crystal & method & remark & result \\
\hline
interface of SiGe (Ge fraction 0.5) with SiSn (Sn fraction 0.0625) grown on Si$_{0.5}$Ge$_{0.5}$(001) & HSE06 + spin-orbit coupling & - & conduction band offset (Si$_{0.9375}$Sn$_{0.0625}$ relative to Si$_{0.5}$Ge$_{0.5}$) -0.302 eV; valence band offset (Si$_{0.5}$Ge$_{0.5}$ relative to Si$_{0.9375}$Sn$_{0.0625}$) 0.193 eV; calculated band gap E$_{g}$ of Si$_{0.5}$Ge$_{0.5}$ 0.968 eV; calculated band gap E$_{g}$ of Si$_{0.9375}$Sn$_{0.0625}$ 0.859 eV \\
tetragonal ZrSiSe(001) contact on eulytine-type Bi$_{4}$Ge$_{3}$O$_{12}$(100) & r²SCAN+rVV10 with HSE06 band edges & this method failed a lab check: a barrier's change between two metals on one substrate & electron injection barrier 1.37 eV; hole injection barrier 3.21 eV \\
cubic Xe(100)/orthorhombic BaAu$_{2}$P$_{4}$(001) interface & r²SCAN+rVV10 & - & minimum interfacial distance 3.74 angstrom \\
tetragonal SrNb$_{4}$O$_{6}$(001)/fcc Cu(100) interface & r²SCAN+rVV10 & - & work of interfacial separation 1.44 J m⁻²; minimum interfacial distance 3.05 angstrom; interfacial contact potential -2.17 eV \\